DFT results

Y2TiAu6 in P6/mmm, No. 191 | HISS (remark: doubtful) | near-Fermi-level density of states (DOS, window half-width ≈ 0.2 eV) 0.517 states/eV per atom
Mo5Al2C2N in R-3m, No. 166, same cell size and shape as Ti5Al2C2N | OFR2 | near-Fermi-level density of states (DOS, window half-width ≈ 0.2 eV) 0.780 states/eV per atom